Calculated properties

r2SCAN on HSE06 geometries run on wurtzite GaN, Fe at the Ga position paired with the Li interstitial, charge 0, spin 2, about Cs symmetry, nucleus: Ga with 4 N at 1.92 to 2.00 Å and 1 Li at 2.36 Å, 3.39 Å from the atom with the most spin, mean of 2 alike finished: CQ(⁶⁹Ga) = 17.3 MHz, Voronoi spin population of the atom = 0.005 electrons
PBEsol on HSE06 geometries run on beta-Ga2O3 in C2/m, Al on Ga's site next to Mg on Ga's site, charge 0, spin 1/2, on the Ga site with 6 O at a mean 2.00 Å and the Ga site with 6 O at a mean 2.00 Å, about C1 symmetry, nucleus: Ga with 4 O at 1.81 to 1.86 Å, 3.23 Å from the atom with the most spin finished: CQ(⁶⁹Ga) = 16.8 MHz, Voronoi spin population of the atom = -0.002 electrons